Computed values

Q: What does PBEsol on rescaled r²SCAN geometries give for a freestanding 2.96 nm thick membrane with (101) surface orientation, made of HfAl3 in I4/mmm (D0₂₂ structure, 33 atomic layers, Al-terminated on both faces with the cut 0.90 Å above the next Al layer, 300 K, current along [1-1-1]) (remark: not checked against measurements; partly reconstructed from the ideal cut)?
A: The ballistic conductance per width is 15.0 G₀/nm, the ballistic conductance per cross-sectional area is 0.394 ×10¹⁵ S/m², the ratio to the bulk's ballistic conductance per area is 0.813 and the ratio to the bulk's conductivity (at the same constant relaxation time) is 0.671.